Formula & Symmetry & Functional & Result \\
\hline
MgY$_{3}$LiAs$_{4}$(0001) surface & R3m, No. 160 & r2SCAN+rVV10 & specific surface energy 1.0 J/m² \\
IrCaSi$_{3}$(100) surface & I4mm, No. 107 & DFT-r2SCAN & specific surface energy 1.1 J/m² \\
HgBiBaKO$_{6}$ & I-4m2, No. 119 & DFT-r2SCAN & magnetic moment per atom 0.0 μB per atom \\
Zr7Al4C10 & P-3m1 & DFT-r2SCAN & rigidity modulus 155 GPa; modulus of elasticity 373 GPa \\
ordered BeSe$_{0.25}$S$_{0.75}$(331) surface & P-43m, No. 215 & r2SCAN+rVV10 & specific surface energy 1.1 J/m² \\
GaS & Pnnm, No. 58 & DFT-r2SCAN & rigidity modulus 22 GPa; modulus of elasticity 55 GPa \\
AuCu$_{8}$Ag$_{3}$O$_{6}$ & C2/m, No. 12 & r2SCAN's bands fitted to HSE06's (with spin-orbit coupling) & E$_{g}$ of the adopted band structure in HSE06 with spin-orbit interaction 1.78 eV \\
Ti4N3 & R-3m & r2SCAN with the coupling to phonons & electronic heat capacity coefficient calculated with r2SCAN, after any correction for spin-orbit interaction 11.27 mJ/(mol K²) \\